DFT results

2H-niobium diselenide (#194), +4.5% biaxial strain in the (0001) plane, other dimensions held
functional: r2SCAN+D3(BJ)
remark: without LO-TO splitting
top optical phonon: 263 cm-1

tetragonal GaNi2Zn (#123)
functional: r2SCAN+rVV10
volume: 11.6 Å³/atom

VCu3 (Pm-3m)
functional: HSE06
volume: 13.3 Å³/atom

orthorhombic ZnMgSe2 (#31)
functional: PET-OMAD-S (machine-learned potential)
remark: doubtful: it relaxed to a cell whose proportions differ from the given one's by over 8%; without LO-TO splitting
top optical phonon: 268 cm-1

monoclinic ScB3N4 (#6)
functional: HSE06
computed band gap: 1.97 eV

orthorhombic GaHg2CsSe4 (#23)
functional: r2SCAN+D4
hole mass (harmonic mean over directions): 1.523 m_e

LiAg3TiSe2S2 (Cmm2)
functional: r2SCAN
hole mass (harmonic mean over directions): 0.636 m_e
highest zone-centre vibration of the computed cell: 356.3 cm⁻¹

orthorhombic Al3CuNi2 (#65)
functional: PBEsol
density of states within about 0.2 eV of the Fermi level: 0.272 states/eV per atom
shear modulus (Hill average): 70.24 GPa
Young's modulus (Hill average): 183.9 GPa
Poisson's ratio (Hill average): 0.309
longitudinal speed of sound in a polycrystal: 6.502 km/s
transverse speed of sound in a polycrystal: 3.419 km/s

rhombohedral HfGa2MgO6 (#146)
functional: RS-DDH
computed band gap: 6.20 eV

anti-CdCl2-type diyttrium carbide
functional: BEEF-vdW
remark: without LO-TO splitting
top optical phonon: 379 cm-1

rhombohedral Al3CuNbTa (#160), +1% uniaxial strain along [1-100]
functional: r2SCAN
remark: without LO-TO splitting
top optical phonon: 540 cm-1

Ag6TeO6 (R-3)
functional: r2SCAN
remark: doubtful
energy of formation: -0.48 eV/atom

rhombohedral SnPd2Ba (#166)
functional: MACE-MPA-0 (machine-learned potential)
volume: 26.8 Å³/atom

MgLa2TlN (P4/mmm)
functional: r2SCAN-L
energy of formation: -0.79 eV/atom

ScNb2Mn3 (P4/mmm), at 2 GPa
functional: HSE06
remark: doubtful: the run may have ended in a false, metastable or unconverged electronic or spin state
net moment: 0.57 μB/atom

Fe5Al4Si (P4/mmm), +3% biaxial strain in the (110) plane
functional: PBEsol
remark: without LO-TO splitting
top optical phonon: 366 cm-1